r²SCAN+rVV10 gives a short-circuited metal-insulator-metal stack (metal: Mo(110), insulator: wurtzite Al0.67Sc0.33N(0001)) (8 cation planes thick, ordered alloy with zigzag chains of the rarer cation, bcc Mo strained to fit the film, abrupt single-domain model, with Al in place of all the outermost cations at its top interface, polarized toward the top interface, planes counted from the interface that the polarization points away from) (remark: not checked against measurements) a polar cation–anion offset (out of plane, cation plane no. 1) of 0.54 Å, a polar cation–anion offset (out of plane, cation plane no. 2) of 0.51 Å, a polar cation–anion offset (out of plane, cation plane no. 3) of 0.51 Å, a polar cation–anion offset (out of plane, cation plane no. 4) of 0.52 Å, a polar cation–anion offset (out of plane, cation plane no. 5) of 0.52 Å and a polar cation–anion offset (out of plane, cation plane no. 6) of 0.50 Å.
HSE06 gives the Si-H pair (Si_C–H_i) in 4H-SiC (in its lowest form at each charge) (remark: not checked against measurements) a hydrostatic strain-induced shift in formation energy for charge state q = -1 at ΔV/V = -1.5%, with EF at the valence band maximum of 400 meV, a hydrostatic strain-induced shift in formation energy for charge state q = -1 at ΔV/V = +1.5%, with EF at the valence band maximum of -391 meV, a change in defect formation energy at -2% biaxial strain in the (001) plane for charge state -1, with the Fermi level at the VBM of 833 meV, a change in defect formation energy at +2% biaxial strain in the (001) plane for charge state -1, with the Fermi level at the VBM of -984 meV, a strain-induced shift in formation energy for the lowest-energy defect orientation, uniaxial stress along [100], -1% strain, q = -1, EF = E_VBM of 107 meV and a strain-induced shift in formation energy for the lowest-energy defect orientation, uniaxial stress along [100], +1% strain, q = -1, EF = E_VBM of -220 meV.
r2SCAN gives an In atom (with a share of the trapped electrons; neighbours O at 2.11, 2.13 and 2.18 Å; nearest metal Ga at 2.75 Å; 1.49 Å from the defect) at an O vacancy (charge 0; the missing O was bonded to 1 In and 2 Ga; nearest metals In at 1.5 Å, Ga at 1.8 Å, Ga at 2.5 Å, Ga at 3.0 Å and Ga at 3.6 Å) in amorphous indium-gallium oxide (1:1 In:Ga) (remark: a learned potential made the glass) a change in atomic-sphere s occupancy Δns (same atom, with the defect minus without) of 0.15.
r²SCAN on r²SCAN+rVV10 geometries gives the reaction Ta-N + NH3 → Ta-NH2 + H-N of one molecule with one Ta-N bond in non-crystalline Ta3N5 (at one 2.06 Å bond picked as typical, with the attacked Ta bonded to 5 N, and the leaving N to 4 Ta at angles of 100°, 112° and 134° to the bond) (remark: not checked against measurements; a learned potential made the glass; other bonds change too; the search is unsure in glasses with a metal) a relative energy ΔE of the reactant complex (free gas + empty glass = 0) of 1.03 eV.
r²SCAN+rVV10 predicts that a short-circuited metal-ferroelectric-metal capacitor with (001)-oriented Pca21 Hf0.5Zr0.5O2 and RuAl(110) electrodes (8 cation planes thick, ordered alloy, CsCl-type RuAl strained to fit the film, abrupt single-domain model, polarization counted from cubic fluorite, with 1/2 F added for each outermost cation at its top interface, polarized toward the top interface, at the interface that the polarization points toward) (remark: not checked against measurements) has a density of atomic contacts across the interface between film-side Zr and electrode-side Al of 6.3 per nm², a minimum Zr(film)–Al(electrode) interatomic distance d_min of 2.95 Å, an average Zr(film)–Al(electrode) bond length of 3.19 Å, a density of atomic contacts across the interface between film-side Hf and electrode-side Al of 5.0 per nm², a minimum Hf(film)–Al(electrode) interatomic distance d_min of 3.02 Å and an average Hf(film)–Al(electrode) bond length of 3.13 Å.
r2SCAN predicts that a Zn atom (bonded to 4 O; 3.43 Å from the defect) at an O vacancy holding one H (charge +1; as H on metal; the missing O was bonded to 1 Ga and 3 Zn; nearest metals Zn at 1.7 Å, Zn at 2.1 Å, Zn at 2.2 Å, Ga at 3.0 Å and Zn at 3.4 Å) in amorphous gallium-zinc oxide (1:5 Ga:Zn) (remark: not checked against measurements; a learned potential made the glass; without the cell's charged background, about 0.2 eV higher per unit of positive charge; with the core hole its sign may differ) has an initial-state Zn 1s core-level binding energy shift relative to the Zn average in the defect-free film of 0.14 eV and an initial-state Zn 1s core-level binding energy shift relative to the same atom in the defect-free structure of -0.13 eV.
HSE06 predicts that Pd incorporated on the Mg sublattice (Pd_Mg) in ordered Mg0.5Zn0.5Se in P-4m2 (an ordered alloy) has a Pd–Se nearest-neighbour bond length for charge +1 of 2.47 Å, an off-center displacement of Pd (charge state +1) of 0.01 Å, a Pd–Se nearest-neighbour bond length for charge 0 of 2.50 Å and an off-center displacement of Pd (charge state 0) of 0.07 Å.
r2SCAN gives an O atom (bonded to 1 In and 2 Ga; to 2 In and 1 Ga without the defect; 3.66 Å from the defect) at an O vacancy (charge 0; the missing O was bonded to 2 In and 1 Ga; nearest metals Ga at 1.6 Å, In at 1.7 Å, In at 2.7 Å, In at 2.9 Å and Ga at 3.4 Å) in amorphous indium-gallium oxide (1:2 In:Ga) (remark: such values missed their lab check; a learned potential made the glass; the sign means little, as η is near 1) a C_Q(¹⁷O) of -4.84 MHz and a ηQ of 0.91.
TASK gives substitutional O on an As site near the Al2O3/In0.5Ga0.5As(001) interface with As-terminated In0.5Ga0.5As (9.4 Å into the In0.5Ga0.5As from interface 2, the lower As-terminated (001) face of In0.5Ga0.5As against Al2O3, at a site bonded to 2 Ga + 2 In) (remark: one site in one model; the same calculation in HSE06 missed its lab check) an energy of the +1/-1 transition level relative to the valence-band edge of In0.5Ga0.5As of 0.61 eV.
optB88-vdW//rev-vdW-DF2 predicts that the reaction MoOCl4(g) + Si2Cl6(g) + 6 H2(g) → MoSi2(s) + 10 HCl(g) + H2O(g) (remark: this method missed its lab check, putting depositions too far uphill) has an electronic energy of reaction of 4.69 eV, a ΔrG at 200 °C, pi = 1 bar for every gas of 2.64 eV, a ΔrG at 300 °C, pi = 1 bar for every gas of 2.18 eV and a ΔrG at 400 °C, pi = 1 bar for every gas of 1.73 eV.
HISS predicts that a missing Se atom near the interface between an amorphous Al2O3 overlayer and monolayer WSe2 (1.5 Å into the monolayer WSe2 from interface 2, at a site bonded to 3 W, Fermi level at the VBM of monolayer WSe2, against trigonal Se) (remark: one site in one model; not checked against measurements) has a formation energy of the defect with charge q = 0 of 3.23 eV and a formation energy of the defect with charge q = -1 of 4.32 eV.
r²SCAN+rVV10 predicts that Br2 adsorbate on a bare m-HfO2(-111) slab (coverage 0.76 per nm², intact) (remark: at best metastable, as a reacted form is lower in r2SCAN+rVV10) has an energy cost of deforming the surface to its adsorbed geometry of 0.14 eV, a deformation energy of the adsorbate of 0.04 eV, an adsorbate-surface interaction energy E_int at the adsorbed geometry of -1.08 eV, a non-local dispersion part of the adsorption energy of -0.32 eV, a ΔE_ZPE on adsorption of 0.02 eV and a harmonic wavenumber of the highest-frequency adsorbate mode of 256 cm^-1.
r²SCAN+rVV10 predicts that HNMe2 adsorbed on bare monoclinic ZrO2(001) (coverage 0.93 per nm², intact) (remark: the surface is metastable, as it has a lower form) has a shortest N(adsorbate)-Zr(surface) bond length of 2.36 Å and a maximum adsorption-induced C–N bond length change of 0.026 Å.
r²SCAN+rVV10 with HSE06 band edges gives Ta incorporated on the Ga sublattice (Ta_Ga) in ordered Ga0.5Al0.5Sb in P-4m2 (an ordered alloy) (remark: spin-orbit coupling matters here, and is left out; less sure for a partly filled d or f shell) a donor level (0/+1) above Ev of 0.29 eV and a donor level (0/+1) below Ec of 0.80 eV.
HSE06 on r²SCAN geometries predicts that the recoil ejection of SiCl from the surface of Si0.5Ge0.5(100)-(2×1), with one H on each dimer atom, then modified (H replaced by Cl: 1.6 per nm²) (kick along the outward normal to the group SiCl as a whole, which has 3 Si-Ge bonds to the surface and whose Si lies 1.94 Å below the highest atom, 1.22 nm² cell at 0 K) (remark: not checked against measurements) has an energy to remove a neutral SiCl fragment to infinity without any relaxation of 5.92 eV.
rev-vdW-DF2 on r²SCAN+rVV10 geometries gives lone cesium adatom on suspended monolayer 1H-WSe2 with one W vacancy and its entire first Se coordination shell of six atoms also vacant (remark: the same calculation in r2SCAN+rVV10 missed its lab check; the empty opening is metastable) a binding energy at the most stable site, relative to the free atom (positive = bound) of 3.43 eV, a transition-state energy for penetration relative to the free atom of -2.32 eV, an energy relative to an adatom on the pristine sheet at its deepest site of -2.31 eV and a transition-state energy for passing through the sheet, relative to an adatom on the pristine sheet of -1.20 eV.